Simulation summary

O3 on EtCp-precovered Ir(111) (1.9 EtCp/nm²), surface cell area 1.61 nm² by rev-vdW-DF2 (remark: includes a transfer of charge that depends on the cell, and is probably overstated; an adsorbed state may be short-lived; only a state on top of the layer, and a chemisorbed one may have been missed; it may split as it lands) -> longest oxygen-oxygen bond length in the adsorbate 1.32 angstrom